DFT results

r2SCAN meta-GGA predicts that Ta-doped Zn2SnO4 (P4122), 25% Ta_Sn, 3.1×10²¹ cm⁻³ (periodic neutral impurities, r2SCAN lattice of the undoped host, spin-orbit coupling neglected) (remark: not checked against measurements) has an ε̄ − EV of the second-lowest Ta d level in the conduction band of 4.51 eV, an onset of the second-lowest Ta d-derived conduction-band level above the VBM of 4.00 eV, a top of the next-to-lowest Ta d band inside the conduction band, referenced to the VBM of 5.07 eV, an occupation of the second Ta d level from the bottom within the conduction band of 0.0 % and a share on Ta of the second-lowest Ta d level in the conduction band of 64 %.